Calculated properties

* AgTi3 (Pm-3m), (111)-oriented surface, 9.3-Å-thick slab: GGA-PBEsol mean distance to the nearest neighbour 2.792 Å, distance between the film's outermost nuclei 7.008 Å, shortest distance between two atoms 2.779 Å
* cassiterite (SnO2), (100)-oriented surface, 9.5-Å-thick slab: GGA-PBEsol mean distance to the nearest neighbour 2.033 Å, distance between the film's outermost nuclei 9.278 Å, shortest distance between two atoms 2.005 Å
* CdO (P42/mnm), (100) surface, 9.2 Å film: GGA-PBEsol mean distance to the nearest neighbour 2.119 Å, distance between the film's outermost nuclei 6.885 Å, shortest distance between two atoms 2.080 Å
* Zn2Cu3 (Immm), (001)-oriented surface, 6.7-Å-thick slab: GGA-PBE mean distance to the nearest neighbour 2.528 Å, distance between the film's outermost nuclei 5.111 Å, shortest distance between two atoms 2.521 Å
* Rh2Co4Ni (Imm2), (100) surface, 6.5 Å film: GGA-PBE mean distance to the nearest neighbour 2.435 Å, distance between the film's outermost nuclei 5.190 Å, shortest distance between two atoms 2.336 Å
* Sb2SSeTe (Pm), free-standing 2D crystal, N = 2 layers: PBE+D3(BJ) mean distance to the nearest neighbour 2.760 Å, height between the outermost atoms 16.90 Å, mean spacing of the layers 9.616 Å
* YB2C2 (P4/mbm), (101) surface, 7.3 Å film: GGA-PBEsol mean distance to the nearest neighbour 1.693 Å, distance between the film's outermost nuclei 6.352 Å, shortest distance between two atoms 1.496 Å
* CsCNS (Pnma), (100) surface, 15.9 Å film: r²SCAN mean distance to the nearest neighbour 1.791 Å, distance between the film's outermost nuclei 15.70 Å, shortest distance between two atoms 1.184 Å
* tetragonal InTe (I4/mcm), (101) surface, 5.5 Å film: GGA-PBE mean distance to the nearest neighbour 2.946 Å, distance between the film's outermost nuclei 3.109 Å, shortest distance between two atoms 2.844 Å
* CuLiCl2 (P3m1), (11-20)-oriented surface, 3.9-Å-thick slab: GGA-PBE mean distance to the nearest neighbour 2.257 Å, distance between the film's outermost nuclei 2.186 Å, shortest distance between two atoms 2.242 Å
* wurtzite GaN (P63mc), (10-10) surface, 5.5 Å film: GGA-PBEsol mean distance to the nearest neighbour 1.841 Å, distance between the film's outermost nuclei 3.636 Å, shortest distance between two atoms 1.816 Å
* Ag2S (Cmcm), (100) surface, 4.6 Å film: GGA-PBE mean distance to the nearest neighbour 2.381 Å, distance between the film's outermost nuclei 3.648 Å, shortest distance between two atoms 2.369 Å
* zinc-blende AlAs (F-43m), (110)-oriented surface, 22.3-Å-thick slab: GGA-PBE mean distance to the nearest neighbour 2.471 Å, distance between the film's outermost nuclei 20.72 Å, shortest distance between two atoms 2.445 Å
* α-quartz SiO2 (P3121), (0001) surface, 9.2 Å film: GGA-PBE mean distance to the nearest neighbour 1.599 Å, distance between the film's outermost nuclei 8.429 Å, shortest distance between two atoms 1.527 Å
* CoRuTaTi (P4mm), (110)-oriented surface, 4.3-Å-thick slab: GGA-PBEsol mean distance to the nearest neighbour 2.435 Å, distance between the film's outermost nuclei 2.185 Å, shortest distance between two atoms 2.397 Å
* SnCaO3 (Pnma), (001)-oriented surface, 8.4-Å-thick slab: GGA-PBE mean distance to the nearest neighbour 2.118 Å, distance between the film's outermost nuclei 7.380 Å, shortest distance between two atoms 1.977 Å